First-principles data

Mg4SSeTe2 (No. 160) by HSE -> calculated Eg^dir 2.431 eV
AgGaTe2 (I-42d), -1.5% biaxial strain in the (110) plane by HSE -> calculated Eg^dir 1.262 eV, strain energy Es 3.404 meV/atom, mean biaxial stress (tension positive) -1.185 GPa; vs expt.: unstrained AgGaTe2 (chalcopyrite, I-42d): band gap 1.32 eV (300 K)
HgB2C8N8 (No. 164), +1.5% biaxial strain in the (0001) plane by PBEsol0 -> calculated Eg^dir 7.246 eV
In2IClBr4 (No. 1) by rVV10 -> calculated Eg^dir 1.768 eV
aluminum nitride (AlN), -1.2% biaxial strain in the (10-10) plane by LDA -> calculated Eg^dir 4.459 eV; vs expt.: unstrained AlN (2H, P63mc): band gap 6.2 eV (direct)
Li2MgGeSe3S (No. 1) by optB88-vdW -> calculated Eg^dir 1.951 eV
Sc3InN4 (No. 47), +1.2% biaxial strain in the (010) plane by HSE -> calculated Eg^dir 1.786 eV
ZnCdI4 (No. 17) by OFR2 -> calculated Eg^dir 2.777 eV